Calculated properties

PBE predicts that $\mathrm{Se_{P}}$ in MnTiP$_2$ [P$\bar{3}$m1, trigonal] (Se doping level: 5.56%) has a near-Fermi-level density of states (DOS, window half-width ≈ 0.4 eV) of 0.720 states/eV per atom, a spin polarisation of the electronic states near the Fermi level of -13.81 %, a net μ$_{spin}$ per cell of 23.18 Bohr magnetons and a largest local magnetic moment (spin contribution) of 2.337 Bohr magnetons.